| Compound | System | Method | Remark | lg θeq for molecular adsorption at 400 °C, with no reactions considered |
|---|---|---|---|---|
| OH-terminated amorphous SiO2 (4.1 OH nm⁻²) | MoO2Cl2 adsorbed on a full inhibitor layer of ethanol (bound by EtOH + OH* → C2H5O* + H2O; 3.4 per nm²), 1.45 nm² cell, gas at 10 Pa | transition-state theory on r2SCAN+rVV10 | not checked against measurements; one patch of a glass that a learned potential made; the slab has a lower form; with estimated vibrations | -9.1 |